{"compound": "gaseous NFCl2⁻", "system": "doublet, in loosely held pieces, anion of: dichlorofluoroamine", "method": "ωB97X-D3(BJ)", "N–F interatomic distance [Å]": 1.375, "smallest N–Cl separation [Å]": 1.711}
{"compound": "gaseous NF2⁺", "system": "singlet, cation of: nitrogen difluoride", "method": "ωB97X-D3(BJ)", "distance from the nitrogen centre to a ligand fluorine atom [Å]": 1.240, "F–N–F interatomic angle [°]": 108}